rev-vdW-DF2 run on V-for-Mo substitution in freestanding monolayer 2H-MoS₂ finished: most stable charge with Fermi level in mid gap = -1 e